Within RPBE on r2SCAN geometries, Mg interstitial in a-TaC (relaxed from the largest voids, site-averaged) (remark: the same calculation in r2SCAN missed its lab check; a learned potential made the glass; the glass settled further at some sites; other atoms move most in some hops; single hops understate the barrier to diffusion) is found to have a minimum single-hop barrier of 1.81 eV and a solution energy at the saddle point of the lowest-barrier hop, relative to bulk Mg of 1.32 eV. Within transition-state theory on rev-vdW-DF2//r2SCAN+rVV10, the reaction [C4H9O3P]H* + RuCp2 → [C4H9O3P]Ru(C5H5)* + CpH (RuCp2 = bis(cyclopentadienyl)ruthenium) at a full inhibitor layer of butylphosphonic acid (bound by BuPO3H2 → PC4H10O3* + ½ H2; 5.4 per nm²), less one molecule per cell, on clean Cu(111) surface (in-plane cell area 1.48 nm², pressure of the gas 10 Pa) (remark: not checked against measurements; a higher saddle may lie on the way; from a constrained structure, not a true saddle; the reference layer relaxed to a lower form; with estimated vibrations) is found to have an Ea(from adsorbed state, 250 °C) in the Arrhenius rate law of 3.39 eV, a log k (base 10, k in s⁻¹) for the surface reaction from the adsorbed state at 250 °C of -19.9, a decadic logarithm of the reverse reaction rate constant, k in s⁻¹, at 250 °C of 4.0 and a base-10 logarithm of the per-site forward rate in s⁻¹ at 250 °C, assuming no reverse reaction of -29.1. gaseous CuFCl⁺ (triplet, cation of: chlorofluorocopper) was studied in ωB97X-D3(BJ) (remark: a ground state's spin is unsure), where its ZPE correction equals 0.076 eV. An In atom (bonded to 5 O; 3.61 Å from the defect) at interstitial H (charge -1; as a hydroxyl; nearest metals Zn at 2.3 Å, Zn at 2.4 Å, In at 2.5 Å, In at 2.7 Å and In at 3.3 Å) in amorphous phase of In-Ga-Zn-O with 2:1:2 cation stoichiometry was studied in LAK on r2SCAN geometries (remark: such values missed their lab check, which had only other elements; a learned potential made the glass; metals trap two of the electrons, and in HSE06 such forms are almost never as stable as charge +1; includes a lasting rearrangement of the glass), where its C_Q(¹¹⁵In) equals 196 MHz. gaseous BMe(OH2) (name: aqua(methyl)boron) was studied in ωB97M-V//ωB97X-D3(BJ) (remark: not checked against measurements), where its ionisation energy (vertical) equals 9.34 eV and its IP_ad equals 6.51 eV. Within LC-ωPBE-D3(BJ)/SMD//B3LYP-D4, NH2OH-induced Ti-O bond rupture in the Ti(OH)3-OTi(OH)3 cluster model of TiO2 in aqueous media with the reagent's O as the donor atom (adduct-free direct pathway, 1 M etchant, 3 added explicit waters) (remark: this method missed its lab check; in ωB97M-V/SMD it lies below a neighboring minimum, so is no barrier from that side; includes the metal's uptake of water; the metal may hold too few waters; forms with a further bridge, which can be much lower, were left out) is found to have a Gibbs energy of the transition state relative to the separated reactants (Ti-O forms and Ti-O breaks, 25 °C) of 26.5 kJ/mol. Within r2SCAN+rVV10 on rev-vdW-DF2 geometries, an ordered monolayer of the thiol C11H22S (R-SH → RS* + H*, R = undec-10-enyl, H* on a surface anion) on bare α-Al2O3(0001) (5.11 molecules per nm², 1 per cell) (remark: not checked against measurements) is found to have a per-molecule reaction energy ΔEr (from the uncoated surface and gaseous reactant, ΔEr < 0 favorable) of -2.28 eV. Within ωB97M-V//PBE0-D3(BJ), the gas-phase reaction SiH3OC(CF3)(CHC(CF3)(O)) → SiH2OC(CF3)(CHC(CF3)(O)) + H is found to have a ΔHr(T = 298 K) of 168.0 kJ/mol. Within DFT-HSE06, F on C's site next to interstitial F in 4H-SiC (P63mc) (4H polytype, charge +1, spin 1/2, on the quasi-cubic site of C, about C1 symmetry) (remark: probably depends on the cell's size) is found to have a total carbon spin population of 0.21 electrons, a total fluorine spin population of 0.06 electrons and a total silicon spin population of 0.73 electrons. Within ωB97M-V//r2SCAN+rVV10, the reaction N-H* + Hf(MeCp)2Me2 → N-Hf(MeCp)2Me* + CH4 (Hf(MeCp)2Me2 = dimethylbis(methylcyclopentadienyl)hafnium) on amorphous Si3N4 with 4.3×10¹⁴ cm⁻² NH2 and 4.3×10¹⁴ cm⁻² NH (in-plane cell area 2.33 nm²) (remark: r2SCAN+rVV10 missed its lab check on barriers; its edge-sharing tetrahedra may be unusually reactive; one patch of a glass that a learned potential made; the slab has a lower form) is found to have an ETS − EIS, with the adsorbed state as initial state (IS) of 1.17 eV and an ETS − E(separated reactants) of 0.20 eV. A N_O center in dysprosia (Ia-3, no. 206) was studied in G0W0 from r2SCAN + r2SCAN relaxation energies (remark: the host's gap may be too narrow; not converged with the cell's size; not checked against measurements; 4f levels left out), where its (0/−) defect level above the top of the valence band equals 2.60 eV. Within PBEsol on r2SCAN geometries, Mo interstitial in a-Ir45Ta55 (relaxed from the largest voids, site-averaged) (remark: the same calculation in r2SCAN missed its lab check; a learned potential made the glass; single hops understate the barrier to diffusion) is found to have a minimum single-hop barrier of 1.62 eV. Ti-substituted Pca2₁ Hf0.5Zr0.5O2, 6.25% of cation sites ((001) thin film, in-plane biaxial strain -1%, one Hf15Zr15Ti2O64 quasirandom supercell, homogeneous ferroelectric switching along the polar/spacer layer-exchange path) was studied in r2SCAN+rVV10 (remark: this method missed its lab check; real films switch at far lower fields), where its intrinsic coercive field from the maximum slope of the switching path, forward equals 14.8 MV/cm and its backward intrinsic coercive field (maximum-slope estimate from the switching path) equals 14.9 MV/cm. SiCl2F2* on Si-terminated NiSi2(111) was studied in detailed balance with unit sticking on r2SCAN+rVV10//rev-vdW-DF2 (remark: the same calculation in rev-vdW-DF2 missed its lab check on binding energies), where its common logarithm of the desorption rate coefficient k_des in s⁻¹ at 200 °C equals 13.0, its common logarithm of the desorption rate coefficient k_des in s⁻¹ at 300 °C equals 13.4 and its common logarithm of the desorption rate coefficient k_des in s⁻¹ at 400 °C equals 13.7. Within r2SCAN+rVV10, hydroxylated bixbyite In2O3(111), with 3.4 bridging OH per nm², after adsorbing 1.1 HCl per nm² (1.78 nm² cell) (remark: a rebuilt layer, which a real surface needn't reach; from a provisional projection) is found to have a mean Cl-In ICOHP for added Cl bonded to 1 In of -4.11 eV and a ⟨ICOBI⟩(Cl–In), added Cl, CN_In = 1 of 0.54. the hcp Ru(0001) / about 10 Å of melt-quenched TiN / hcp Ru(0001) junction (the lowest in energy of 3 small samples, listed from the bottom up, close-packed rows parallel) was studied in PBEsol + Landauer transport (remark: the same calculation in r2SCAN missed its lab check on sharp joins of pure metals; a learned potential made the glass), where its ASR (area-specific resistance) equals 3.98 fΩ m², its electron reflection coefficient R (mean) equals 87.0 % and its Landauer conductance per unit cross-sectional area equals 0.2188 ×10¹⁵ S/m². the first TS of Si-N bond scission by the H2F3⁻ ion in aqueous solution (Si(NHSiH3)3-NH2 cluster model of silicon nitride) (3 further explicit waters, etchant at 1 mol/L, associative path; at this point: Si-F forms) was studied in ωB97M-V/SMD//B3LYP-D4, where its Wiberg bond index of the Si–N bond to the leaving group equals 0.55, its charge of the central Si in Knizia's intrinsic atomic orbital scheme equals 1.75 e, its leaving-nitrogen IAO charge equals -0.78 e and its Wiberg bond order of the Si–F bond being formed equals 0.13. Within scalar-relativistic r2SCAN, an isolated pair of neutral N and P atoms (lowest electronic state found) is found to have an energy of the HOMO with the atoms 0.1 Å apart of -2.71 eV, an energy of the HOMO with the atoms 0.125 Å apart of -1.10 eV, an energy of the HOMO with the atoms 0.15 Å apart of -1.37 eV, an energy of the HOMO with the atoms 0.2 Å apart of -3.04 eV, an energy of the HOMO with the atoms 0.25 Å apart of -4.42 eV and an energy of the HOMO with the atoms 0.3 Å apart of -4.74 eV. Within DFT (LDA), (Li, Nb) co-doped layered hexagonal GaN with 8.33% Li and 8.33% Nb on the cation sites, layers held flat (0 GPa, Ga40Li4Nb4N48 quasirandom supercell, single configuration) (remark: not checked against measurements) is found to have a ΔE relative to wurtzite of 253.7 meV per formula unit. aqueous-phase Si–N bond scission by HF + H3O⁺ in the SiCN model cluster Si(NH2)3-N(CH3)2 (3 additional explicit water molecules, 1 M preassociated etchant, associative pathway) was studied in ωB97M-V/C-PCM//B3LYP-D4 (remark: this method missed its lab check; probably overstates the barrier, as another protonated group would leave first; ωB97M-V's Si-N barriers are far below those from measured etch rates), where its effective activation Gibbs energy at 25 °C (maximum rise above the lowest preceding minimum, reactants included) equals 37.4 kJ/mol and its log10 of the Eyring rate constant per bond (s⁻¹) at 25 °C and 1 M preassociated etchant equals 6.2. dissociative electron capture by gaseous TaCl2Br2 to give TaCl2Br + Br⁻ was studied in CCSD(T)//ωB97X-D3(BJ) (remark: not checked against measurements; a ground state's spin is unsure), where its thermodynamic threshold energy at 0 K equals 0.48 eV. Within rev-vdW-DF2, cyclo[C(CHC)CH(O)CHCCHCH]_ad + O_ad → cyclo[C(CHC)CH(O)CHCCCH]_ad + OH_ad on the (10-11) surface of Ru is found to have a C-H separation at the saddle point for the dissociating bond of 1.48 Å, a H-O separation at the saddle point for the nascent bond of 1.19 Å, a ν‡ (magnitude of the imaginary frequency, fixed slab) of 1396 cm-1, a transition-state net Bader charge of the adsorbate of -2.25 e and a ZPE correction to Ea,fwd of -0.13 eV. Bi-doped tetragonal (P42/nmc) HfO2 with Bi on 6.25% of cation sites and compensating vacancies on 1.56% of O sites (0 GPa, Hf30Bi2O63 quasirandom supercell, single configuration) was studied in DFT-r2SCAN (remark: not checked against measurements; the tetragonal cell is distorted, and is tetragonal only on average), where its minimum pseudocubic lattice parameter equals 5.104 Å, its second-longest pseudocubic lattice parameter equals 5.112 Å and its longest pseudocubic axis equals 5.191 Å. The reaction ZnEt2 → ZnEt* + Et* (ZnEt2 = diethylzinc) on clean Mo(110) surface (in-plane cell area 1.12 nm², pressure of the gas 10 Pa) was studied in transition-state theory on r2SCAN+rVV10 (remark: this method missed its lab check on sticking probabilities; the saddle may be that of another motion), where its lg(r_net / s⁻¹) per site, competing pathways excluded, T = 150 °C equals 4.4, its lg(r_net / s⁻¹) per site, competing pathways excluded, T = 250 °C equals 4.3, its lg(r_net / s⁻¹) per site, competing pathways excluded, T = 350 °C equals 4.3 and its lg(r_net / s⁻¹) per site, competing pathways excluded, T = 450 °C equals 4.1. Within transition-state theory on optB88-vdW//r2SCAN+rVV10, the reaction [C4H12NSi]* + Ru(tmm)(CO)3 → [C4H12NSi]Ru(tmm)(CO)2* + CO (Ru(tmm)(CO)3 = tricarbonyl(trimethylenemethane)ruthenium) at a full inhibitor layer of bis(dimethylamino)dimethylsilane (bound by SiMe2(NMe2)2 + H* → SiC4H12N* + C2H7N; 1.4 per nm²) on Cu native-oxide surrogate, Cu2O(100) with 5.6 bridging OH per square nanometer (in-plane cell area 1.43 nm², pressure of the gas 10 Pa) (remark: not checked against measurements; an unconfirmed saddle; with estimated vibrations) is found to have a log k (base 10, k in s⁻¹) for the surface reaction from the adsorbed state at 250 °C of -7.7. Within DFT-r2SCAN, the Σ13 (431)[-111] symmetric tilt grain boundary in bcc W (remark: this method missed its lab check) is found to have a specific grain boundary energy of 2.544 J/m^2 and an areal excess volume of 0.31 Å. Within optB88-vdW//rev-vdW-DF2, SiF4 adsorbed on Mo/Si-terminated tetragonal MoSi2(110) (remark: the same calculation in rev-vdW-DF2 missed its lab check on binding energies) is found to have a harmonic Gibbs free energy of adsorption at 10 Pa and 200 °C of 0.73 eV, a harmonic Gibbs free energy of adsorption at 10 Pa and 300 °C of 0.94 eV and a harmonic Gibbs free energy of adsorption at 10 Pa and 400 °C of 1.15 eV. AlH(N(CH3)2)2 adsorbed on Al-terminated Al3Ti(110) was studied in rev-vdW-DF2 (remark: this method missed its lab check on binding energies), where its harmonic Gibbs free energy of adsorption at 10 Pa and 200 °C equals -1.25 eV, its harmonic Gibbs free energy of adsorption at 10 Pa and 300 °C equals -0.93 eV and its harmonic Gibbs free energy of adsorption at 10 Pa and 400 °C equals -0.62 eV. Within DFT-PBEsol, a S_O center in monoclinic hafnia (threefold O site, neutral, S relaxed off the site) is found to have a smallest eigenvalue of the on-site force-constant matrix of S of 6.9 eV/Å², an intermediate principal value of the onsite force-constant tensor Φii of the sulfur atom of 11.8 eV/Å² and an on-site force constant of S along the stiffest direction of 30.0 eV/Å². An O atom (bonded to 2 In and 2 Zn at 1.94 to 2.22 Å) in amorphous phase of In-Ga-Zn-O with 5:1:3 cation stoichiometry (non-defective cell, melt-quench realization 2) was studied in DFT-r2SCAN (remark: such values missed their lab check; a learned potential made the glass), where its nuclear quadrupole coupling constant C_Q of ¹⁷O equals 3.02 MHz and its electric field gradient asymmetry parameter equals 0.47. gaseous Zn(MeCp)2 was studied in PBE0-D3(BJ), where its shortest center-to-ligand Zn-C distance equals 1.973 Å, its longest Zn–C coordination distance at the Zn center equals 3.294 Å, its intrinsic atomic orbital partial charge on the central zinc equals 1.45 e and its Bader charge of the central Zn atom equals 0.94 e. Within RPBE, adsorbed O atom on the bare (111) surface of platinum (at an adsorbate coverage of 0.94 per square nanometre) is found to have a shortest bond length between an O atom of the adsorbate and an Pt atom of the surface of 2.06 Å.